According to NEVPT2, MgCdO2 (space group R-3m) has a Ni²⁺ ³A_2 → ³T_2 transition energy of 1.081 eV, a ³T1(F) crystal-field transition energy of divalent nickel of 1.82 eV and an energy of the ³T_1(³P) absorption band of Ni²⁺ of 3.40 eV.
At the NEVPT2 level, double perovskite lanthanum zinc titanate shows a Ni²⁺ ³A_2 → ³T_2 transition energy of 1.128 eV, a ³T1(F) crystal-field transition energy of divalent nickel of 2.01 eV and an energy of the ³T_1(³P) absorption band of Ni²⁺ of 3.71 eV.
According to NEVPT2, monticellite (CaMgSiO4) (space group Pnma) has a Ni²⁺ ³A_2 → ³T_2 transition energy of 0.982 eV, a ³T1(F) crystal-field transition energy of divalent nickel of 1.69 eV and an energy of the ³T_1(³P) absorption band of Ni²⁺ of 3.30 eV.
According to NEVPT2, La2MgO4 (space group Cmce) has a Ni²⁺ ³A_2 → ³T_2 transition energy of 1.338 eV, a ³T1(F) crystal-field transition energy of divalent nickel of 2.31 eV and an energy of the ³T_1(³P) absorption band of Ni²⁺ of 3.88 eV.